DFT results

* hexagonal Au$_{4}$Sc$_{3}$Ge$_{2}$ in P$\bar{6}$2m, #189: r²SCAN calculated fundamental gap including spin–orbit effects 0.00 eV
* monoclinic WTi in P2$_{1}$/m, #11: r²SCAN calculated fundamental gap including spin–orbit effects 0.00 eV
* Sr2AgAuSb2 in P-6m2: HSE06 calculated fundamental gap including spin–orbit effects 0.00 eV
* cubic BiAuPdCa in F$\bar{4}$3m, #216: HSE06 calculated fundamental gap including spin–orbit effects 0.00 eV
* Ba6S2I3Br in C2/m: r²SCAN+rVV10 calculated fundamental gap including spin–orbit effects 0.00 eV
* Tl2BiW3O12 in R-3m: r²SCAN calculated fundamental gap including spin–orbit effects 0.00 eV
* Sc6MoSb2 in P-62m: r²SCAN calculated fundamental gap including spin–orbit effects 0.00 eV
* hexagonal GaZrPt$_{2}$ in P6$_{3}$/mmc, #194: r²SCAN calculated fundamental gap including spin–orbit effects 0.00 eV